We ran PBE on Ti<sub>2</sub>TaNbCo<sub>8</sub> intermetallic [R3m] (remark: doubtful: it includes the strain energy of another functional's geometry) and found that its formation energy is -0.20 eV/atom.
We ran MACE-MPA-0 (machine-learned potential) on fluorite-type In<sub>2</sub>Pt (remark: without LO-TO splitting) and found that its highest zone-center phonon is 130 cm-1.
When Ca2ZrTiO6 [P4/mmm] is calculated with r2SCAN+rVV10, the shear modulus (Hill average) is 102.2 GPa, the Young's modulus (Hill average) is 258.6 GPa, the elastic constant C11 is 315.9 GPa, the elastic constant C12 is 148.7 GPa and the elastic constant C13 is 89.24 GPa.
We ran SevenNet-0 (machine-learned potential) on copper gallium titanium oxide (CuGaTi<sub>2</sub>O<sub>6</sub>) [R3] and found that its bulk modulus is 163 GPa.
When Ga2PAs [P213] is calculated with PBE, the formation energy is -0.22 eV/atom.
We ran PBE on BVC2 [P3m1] and found that its density of states within about 0.2 eV of the Fermi level is 0.454 states/eV per atom.
We ran PBEsol on molybdenum tungsten selenide (MoW<sub>2</sub>Se<sub>9</sub>) [Cmmm] and found that its bulk modulus is 59 GPa.
When ordered Ge<sub>0.1</sub>Si<sub>0.9</sub> [I-4m2] is calculated with PBE, the lattice constant a is 3.886 Å, the lattice constant c is 27.47 Å, the density is 2.605 g/cm³ and the mean distance to the nearest neighbour is 2.375 Å.
We ran LAK on TiKOS [Pmm2] and found that its calculated band gap is 0.32 eV.
When indium gallium aluminum oxide (InGa<sub>2</sub>AlO<sub>6</sub>) [R3] (+3% uniaxial strain along [0001]) is calculated with PBEsol (remark: doubtful), the hole mass (harmonic mean over directions) is 1.517 m_e.
We ran PBE on ordered Mg<sub>0.5</sub>Zn<sub>0.5</sub>O [P3m1] and found that its electron effective mass is 0.26 m_e.
When TiMo3 [R-3m] is calculated with PBE, the volume is 15.9 Å³/atom.